DFT results

| formula | space group | case | theory | remark | result | experimental value |
|---|---|---|---|---|---|---|
| Ge4Pb3S3Se4 | #160 | - | SevenNet-l3i5 (machine-learned potential) | - | volume per atom 24.9 Å^3/atom | - |
| AsCa2Li2P | #187 | - | r2SCAN | - | volume per atom 20.0 Å^3/atom | - |
| AgSn2 | #225 | -0.8% isotropic strain within the (111) plane | HSEsol | - | lowest zone-center optical phonon frequency (negative if imaginary) 87.83 cm⁻¹ | - |
| CdSeTe2Zn2 | #3 | - | PET-OMAD-S (machine-learned potential) | without LO-TO splitting | top zone-centre optical mode 206 cm⁻¹ | - |
| GaAlP2 | C2/m | at 2 GPa | r2SCAN+D3(BJ) | doubtful | static ε_r 11.3 | - |
| As4GeSnZn2 | #82 | - | HSE06 | - | formation energy from the elements -0.25 eV per atom | - |
| I6Rb3Y | #148 | - | HSE03 | without LO-TO splitting | top zone-centre optical mode 154 cm⁻¹ | - |
| Ag2FeSnS4 | Fmm2 | - | HSEsol | - | max. atomic spin moment m_s 3.505 Bohr magnetons | - |
| B4Co2W | #71 | - | PET-OMat-S (machine-learned potential) | without LO-TO splitting | top zone-centre optical mode 803 cm⁻¹ | - |
| wurtzite beryllium oxide | #186 | -1% isotropic strain within the (10-10) plane | Tersoff (force field) | - | ΔE vs. the undeformed cell 2.434 meV/atom; mean in-plane stress (negative in compression) -5.364 GPa | - |
| Au3Ag2In | P-6m2 | - | rev-vdW-DF2 | - | volume per atom 18.3 Å^3/atom | - |
| La6SSb3Se2 | #12 | - | PBEsol | - | polycrystalline longitudinal elastic wave velocity v_l 4.222 km/s; polycrystalline transverse sound velocity 2.354 km/s; Debye temperature from elastic constants 250.6 K | - |
| Cd3Mg2Se3Te2 | #160 | - | SevenNet-0 (machine-learned potential) | - | K_0 40 GPa | - |
| germanium carbide | #166 | -1% isotropic strain within the (0001) plane | r2SCAN | - | volume per atom 12.1 Å^3/atom | - |
| Bi6Ga5In | #156 | in the InGa5Sb6 lattice | r2SCAN | - | theoretical E_gap 0.00 eV | - |
| Ca2GeSe4Sn | #10 | -1.5% isotropic strain within the (001) plane | r2SCAN | - | unit cell dimension a 7.128 Å; b 4.112 Å; cell parameter along the c axis 7.350 Å; ρ 4.784 g/cm^3; ⟨d_NN⟩ 2.924 Å; shortest Ca nearest-neighbour distance 2.913 Å | - |
| K4Sb2Zn | #166 | -2% isotropic strain within the (10-10) plane | HSE06 | without LO-TO splitting | top zone-centre optical mode 287 cm⁻¹ | - |
| GeLi2MgSSe3 | #1 | - | r2SCAN | - | formation energy from the elements -1.10 eV per atom | - |
| Ge2LaMnPd | #119 | (110) biaxial strain, ε_∥ = +2%, ε_⊥ = 0 | HSE06 | - | electronic density of states near the Fermi level (within about 0.2 eV) 0.252 states/eV per atom; spin polarisation near the Fermi level 8.80 %; max. atomic spin moment m_s 4.361 Bohr magnetons; ΔE vs. the undeformed cell 10.38 meV/atom; mean in-plane stress (negative in compression) 4.007 GPa | - |
| L21 MnPd2Sn | - | - | PBEsol | - | net magnetic moment μ 1.03 μB per atom | saturation moment per atom 1.06 μB (L2_1) |
| LiIrSe2 | P-3m1 | on the lattice of LiIrS2 | r2SCAN | doubtful | static ε_r 16.8 | - |
| GaMoNbSc | #99 | - | optB88-vdW | - | electronic density of states near the Fermi level (within about 0.2 eV) 0.722 states/eV per atom; mean carrier speed at the Fermi energy 3.016 10⁵ m/s | - |
| CdMg2Ru | #44 | - | r2SCAN-L | - | volume per atom 17.3 Å^3/atom | - |
| Cd4SSeTe2 | #25 | - | r2SCAN+rVV10 | - | lowest zone-center optical phonon frequency (negative if imaginary) 33.52 cm⁻¹ | - |
| B11 TiAu | P4/nmm | +2.4% uniaxial strain along [001] | HISS | - | lowest zone-center optical phonon frequency (negative if imaginary) 105.8 cm⁻¹ | - |
| Al2B4N3P3 | #21 | - | WC | doubtful: it includes the strain energy of another functional's geometry | formation energy from the elements -0.45 eV per atom | - |
| HfNiPtSi2 | #119 | - | PET-OMat-S (machine-learned potential) | - | lowest zone-center optical phonon frequency (negative if imaginary) 93.73 cm⁻¹ | - |
| B2 RuV | #221 | +3% isotropic strain within the (110) plane | r2SCAN | - | electronic density of states near the Fermi level (within about 0.2 eV) 1.671 states/eV per atom; mean carrier speed at the Fermi energy 2.939 10⁵ m/s; ΔE vs. the undeformed cell 27.12 meV/atom; mean in-plane stress (negative in compression) 10.07 GPa | - |
| Ag2GeSTe2 | #36 | under 3 GPa pressure | PET-OMat-S+D3(BJ) (machine-learned potential) | - | volume per atom 25.4 Å^3/atom | - |
| GaTe3Y | #36 | - | HSE06+D3(BJ) | - | theoretical E_gap 0.98 eV | - |
| AgGaHg2Se4 | #121 | - | revM11 | - | theoretical E_gap 4.57 eV | - |
| FeCuC5N6O | I4mm | +1.2% biaxial strain in the (001) plane | PBEsol+U | - | max. atomic spin moment m_s 0.754 Bohr magnetons | - |